Computed values

1. MoTeSe, sheet: PBEsol minimum optical phonon frequency ω$_{min}$ at the Γ point (imaginary modes negative) 87.69 1/cm
2. Mn$_4$CaBa$_3$O$_{12}$ (P$\bar{3}$m1, trigonal): PBE (remark: not the ground state) electron effective mass m* 0.68 mₑ
3. Ta$_2$Se$_5$ (C2/m, monoclinic): r2SCAN ρ 5.216 g/cm³, mean NN distance 2.415 Å, a-axis lattice constant 10.13 Å, lattice parameter b 8.721 Å, unit-cell parameter c 6.880 Å, β angle of the conventional unit cell 127.6 deg
4. Pt$_2$Pd$_2$GeSi (P$\bar{6}$m2, hexagonal): PBE cell volume per atom 15.0 Å³ per atom
5. TiTaSi$_4$ (Amm2, orthorhombic): PBE cell volume per atom 14.7 Å³ per atom
6. Co$_3$Ca$_2$As$_4$ (I4/mmm, tetragonal): PBE magnetic moment per atom 0.00 μ_B/atom
7. Cd3PAs (P-6m2): PBEsol a-axis lattice constant 4.306 Å, unit-cell parameter c 7.821 Å, ρ 5.860 g/cm³, mean NN distance 2.579 Å
8. ScGe$_2$SbS$_5$, sheet, uniaxial strain of +2% parallel to the shortest primitive vector: r2SCAN (remark: doubtful) CBM depth below vacuum 5.65 eV
9. LiAg2Al (Fm-3m): PET-MAD-S 1.6 (machine-learned potential) compression modulus 78 GPa
10. ordered Cd$_{0.8}$Zn$_{0.2}$O (R$\bar{3}$m, rhombohedral), under biaxial strain of +1.6% in the (0001) plane: LDA cell volume per atom 12.2 Å³ per atom
11. Al$_2$ScF$_9$ (P4/mmm, tetragonal): PBEsol ρ 2.805 g/cm³, mean NN distance 1.843 Å
12. RuCo3Si8 (R-3m): r2SCAN (remark: doubtful: it includes the strain energy of another functional's geometry) ΔE$_f$ -0.37 eV/atom